First-principles data

According to r2SCAN meta-GGA, a neutral zirconium-site vacancy (V_Zr) in NaCl-type ZrP (periodic cell with 32 atoms) has a density of states within about 0.4 eV of the Fermi level of 0.432 states/eV per atom.

At the r2SCAN meta-GGA level, indium incorporated on the germanium sublattice (In_Ge) (site 1 of 2) in ordered Sn₀.₂₅Ge₀.₇₅Se₂ (P4̄) (substitution level 1/6) (remark: doubtful: it includes the strain energy of another functional's geometry) shows a substitution energy of 0.3 eV.

According to PET-OMat-S (machine-learned potential), the (010) face of orthorhombic MgSiN₂ (thickness t = 6.5 Å) has a surface energy of 1.9 J/m².

At the DFT (PBEsol) level, the (100) face of NbCo₂SbS₂ (Pmn2₁) (thickness t = 3.6 Å) shows a surface energy of 0.9 J/m².

According to RPBE, the (101̄0) face of MgS (P6₃mc) (thickness t = 10.4 Å) has an ionization energy of 5.8 eV.

According to DFT (PBEsol), the (0001) face of CrSi₂ (P6₄22) (thickness t = 10.5 Å) has a work function of 4.3 eV. As measured, CrSi2 (P6222) has a work function of 3.78 eV.

At the MACE-MPA-0 (machine-learned potential) level, the (0001) face of Mn₃Ir (P6₃/mmc) (thickness t = 6.1 Å) shows a surface energy of 2.3 J/m².

According to DFT (PBEsol), HfTi₂N₂O (I4mm) has a density of states within about 0.2 eV of the Fermi level of 0.463 states/eV per atom, a shear modulus (Hill average) of 134.4 GPa, a Young's modulus (Hill average) of 344.7 GPa, an elastic constant C11 of 464.4 GPa, an elastic constant C12 of 242.2 GPa and an elastic constant C13 of 117.1 GPa.

At the HSE06@PBE level, N substituting for O (site 3 of 8) in Y2TaNbO8 (P1) (1 in 16) shows a calculated widest gap near the Fermi level of 2.368 eV, a calculated gap between filled and empty levels of 1.809 eV, a net spin moment of the cell of 1 μB and a largest spin moment on one atom of 0.218 μB.

According to PBE+D3, the (110) face of rutile-type SiO₂ (thickness t = 5.9 Å) has an ionization energy of 8.0 eV. In experiments on SiO2 (amorphous), the ionisation energy is 9.4 eV.

According to DFT-LDA, the neutral nitrogen self-interstitial (Nᵢ) in alpha-Ge₃N₄ (supercell of 28 atoms, under nitrogen-rich conditions) has a formation energy of 4.2 eV.

At the MEAM (force field) level, Mn2CoNi (P4/mmm) (remark: doubtful: it relaxed to a cell whose proportions differ from the given one's by over 8%) shows an elastic constant C11 of 110.0 GPa, an elastic constant C12 of 225.7 GPa, an elastic constant C13 of 156.1 GPa, an elastic constant C33 of 216.2 GPa and an elastic constant C44 of 88.76 GPa.

At the MS2 level, CuPt-ordered In₀.₅Ga₀.₅Sb (remark: doubtful: it includes the strain energy of another functional's geometry) shows a formation energy of -0.1 eV per atom.

At the HSE06@PBE level, a 2D sheet of SnBiSbTe₄ (R3m) (layer number N = 1) shows a calculated smallest direct gap of 1.074 eV.

At the DFT (PBE) level, nickel incorporated on the hafnium sublattice (Ni_Hf) in tetragonal perovskite SrHfO₃ (substitution level 1/8) shows a lattice constant a of 5.744 Å, a lattice constant c of 8.271 Å, a mean distance from the doped site to its 6 nearest neighbours of 1.969 Å and a change in volume per atom of -2.440 %.

At the optB88-vdW level, a 2D sheet of PtS₂ (P3̄m1) (layer number N = 1) shows a hole mass (harmonic mean over directions) of 1.842 m_e.